Al6As5Sb [P3m1] | M06-2X | theoretical band gap: 3.38 eV